Calculated properties

## indium gallium oxide (amorphous, 3 In per 1 Ga), O atom (neighbours Ga at 1.86 Å (which has 4 O), In at 2.23 Å (5 O), In at 2.26 Å (6 O), In at 2.59 Å (6 O); 2.4 Å from the defect) at an O vacancy (charge +2; the missing O was bonded to 3 In and 1 Ga; nearest metals In at 1.9 Å, In at 2.2 Å, Ga at 2.4 Å, In at 2.6 Å and In at 3.3 Å)
LAK on r2SCAN geometries results
remark: such values missed their lab check; a learned potential made the glass; the sign means little, as η is near 1
¹⁷O quadrupolar coupling constant C_Q: 3.06 MHz
η (EFG): 0.93

## amorphous In-Ga oxide (In:Ga = 1:2), O atom (bonded to 1 In and 2 Ga; 2.75 Å from the defect) at interstitial H (charge -1; as a hydroxyl; nearest metals Ga at 2.5 Å, Ga at 2.6 Å, In at 2.9 Å, In at 3.1 Å and Ga at 3.3 Å)
HSE06 on r2SCAN geometries results
remark: such values missed their lab check; a learned potential made the glass; it may ionize in a larger cell; metals trap two of the electrons, and in HSE06 such forms are almost never as stable as charge +1
¹⁷O quadrupolar coupling constant C_Q: 5.82 MHz

## gallium zinc oxide (amorphous, 2 Ga per 1 Zn), O atom (bonded to 2 Ga and 1 Zn at 1.83 to 2.09 Å), pristine, quenched model 8
HSE06 on r2SCAN geometries results
remark: such values missed their lab check; a learned potential made the glass
¹⁷O quadrupolar coupling constant C_Q: -4.77 MHz

## amorphous phase of In-Ga-Zn-O with 2:1:3 cation stoichiometry, O atom (bonded to 4 Zn; 3.41 Å from the defect) at an O vacancy holding one H (charge +1; as H on metal; the missing O was bonded to 2 In and 2 Zn; nearest metals Zn at 2.0 Å, In at 2.3 Å, In at 2.3 Å, Zn at 3.0 Å and Zn at 3.1 Å)
HSE06 on r2SCAN geometries results
remark: such values missed their lab check; a learned potential made the glass
¹⁷O quadrupolar coupling constant C_Q: 2.41 MHz

## amorphous phase of In-Ga-Zn-O with 2:3:1 cation stoichiometry, O atom (bonded to 1 In, 2 Ga and 1 Zn; 2.71 Å from the defect) at an O vacancy holding one H (charge -1; as H on metal; the missing O was bonded to 1 In and 2 Ga; nearest metals Ga at 1.7 Å, In at 1.8 Å, Ga at 2.1 Å, Ga at 3.0 Å and Ga at 3.5 Å)
LAK on r2SCAN geometries results
remark: such values missed their lab check; a learned potential made the glass; the structure isn't a minimum in HSE06; metals trap two of the electrons, and in HSE06 such forms are almost never as stable as charge +1; includes a lasting rearrangement of the glass
¹⁷O quadrupolar coupling constant C_Q: 2.73 MHz

## amorphous phase of In-Ga-Zn-O with 1:4:1 cation stoichiometry, O atom (bonded to 1 In, 1 Ga and 1 Zn; 1.98 Å from the defect) at interstitial H (charge -1; as a hydroxyl; nearest metals Ga at 2.4 Å, Ga at 2.6 Å, Zn at 2.7 Å, Ga at 2.8 Å and In at 3.0 Å)
HSE06 on r2SCAN geometries results
remark: such values missed their lab check; a learned potential made the glass; it may ionize in a larger cell; metals trap two of the electrons, and in HSE06 such forms are almost never as stable as charge +1
¹⁷O quadrupolar coupling constant C_Q: 4.16 MHz

## gallium zinc oxide (amorphous, 1 Ga per 1 Zn), O atom (bonded to 1 Ga and 3 Zn at 1.89 to 2.10 Å), pristine, quenched model 6
DFT-r2SCAN results
remark: such values missed their lab check; a learned potential made the glass; the sign means little, as η is near 1
¹⁷O quadrupolar coupling constant C_Q: -3.42 MHz
η (EFG): 0.90

## amorphous-phase Ga2O3, O atom (bonded to 3 Ga; to 4 Ga without the defect; 3.39 Å from the defect) at an O vacancy (charge 0; the missing O was bonded to 2 Ga; nearest metals Ga at 1.4 Å, Ga at 1.6 Å, Ga at 2.7 Å, Ga at 3.6 Å and Ga at 3.6 Å)
DFT-r2SCAN results
remark: such values missed their lab check; a learned potential made the glass
¹⁷O quadrupolar coupling constant C_Q: 4.62 MHz
η (EFG): 0.38

## amorphous phase of In-Ga-Zn-O with 1:3:2 cation stoichiometry, O atom (bonded to 1 In, 1 Ga and 2 Zn; 3.59 Å from the defect) at an O vacancy (charge 0; the missing O was bonded to 2 Ga and 2 Zn; nearest metals Zn at 1.5 Å, Ga at 1.5 Å, Zn at 2.3 Å, Ga at 2.3 Å and Ga at 3.5 Å)
DFT-r2SCAN results
remark: such values missed their lab check; a learned potential made the glass
¹⁷O quadrupolar coupling constant C_Q: 3.98 MHz
η (EFG): 0.42

## indium zinc oxide (amorphous, 2 In per 1 Zn), O atom (bonded to 3 In; 3.74 Å from the defect) at interstitial H (charge +1; as a hydroxyl; nearest metals Zn at 2.4 Å, In at 2.6 Å, In at 2.7 Å, In at 2.7 Å and Zn at 3.0 Å)
HSE06 on r2SCAN geometries results
remark: such values missed their lab check; a learned potential made the glass; includes a lasting rearrangement of the glass
¹⁷O quadrupolar coupling constant C_Q: 5.40 MHz

## amorphous InGaZnO4 (cooled at 3 K/ps), O atom (bonded to 1 In, 1 Ga and 1 Zn; 2.36 Å from the defect) at interstitial H (charge -1; as H on metal; nearest metals Zn at 1.6 Å, Ga at 1.7 Å, Zn at 3.0 Å, Ga at 3.2 Å and In at 3.3 Å)
LAK on r2SCAN geometries results
remark: such values missed their lab check; a learned potential made the glass; usually not the lowest form at this charge
¹⁷O quadrupolar coupling constant C_Q: 3.44 MHz

## indium gallium oxide (amorphous, 2 In per 1 Ga), O atom (bonded to 3 In and 1 Ga; to 2 In and 1 Ga without the defect; 3.87 Å from the defect) at interstitial H (charge +1; as a hydroxyl; nearest metals In at 2.5 Å, In at 2.6 Å, Ga at 2.6 Å, In at 3.0 Å and In at 3.3 Å)
DFT-r2SCAN results
remark: such values missed their lab check; a learned potential made the glass
¹⁷O quadrupolar coupling constant C_Q: -3.35 MHz
η (EFG): 0.79

## indium gallium oxide (amorphous, 1 In per 5 Ga), O atom (bonded to 3 In and 1 Ga at 2.06 to 2.26 Å), pristine, quenched model 8
DFT-r2SCAN results
remark: such values missed their lab check; a learned potential made the glass; the sign means little, as η is near 1
¹⁷O quadrupolar coupling constant C_Q: -2.03 MHz
η (EFG): 0.98

## amorphous In-Zn oxide (In:Zn = 1:2), O atom (bonded to 2 In and 2 Zn; 2.43 Å from the defect) at interstitial H (charge -1; as H on metal; nearest metals Zn at 1.6 Å, In at 1.8 Å, Zn at 2.4 Å, Zn at 2.9 Å and Zn at 3.1 Å)
LAK on r2SCAN geometries results
remark: such values missed their lab check; a learned potential made the glass; usually not the lowest form at this charge
¹⁷O quadrupolar coupling constant C_Q: -2.51 MHz

## amorphous phase of In-Ga-Zn-O with 5:1:3 cation stoichiometry, O atom (bonded to 3 In; 3.73 Å from the defect) at an O vacancy holding one H (charge -1; as H on metal; the missing O was bonded to 3 In and 1 Zn; nearest metals In at 2.0 Å, In at 2.0 Å, Zn at 2.3 Å, In at 2.5 Å and In at 3.7 Å)
DFT-r2SCAN results
remark: such values missed their lab check; a learned potential made the glass; it may ionize in a larger cell; metals trap two of the electrons, and in HSE06 such forms are almost never as stable as charge +1
¹⁷O quadrupolar coupling constant C_Q: 6.16 MHz
η (EFG): 0.41

## indium zinc oxide (amorphous, 1 In per 5 Zn), O atom (bonded to 1 In and 3 Zn; 3.91 Å from the defect) at interstitial H (charge +1; as a hydroxyl; nearest metals Zn at 2.4 Å, Zn at 2.6 Å, Zn at 2.6 Å, Zn at 2.8 Å and Zn at 2.9 Å)
DFT-r2SCAN results
remark: such values missed their lab check; a learned potential made the glass; includes a lasting rearrangement of the glass
¹⁷O quadrupolar coupling constant C_Q: -2.15 MHz
η (EFG): 0.05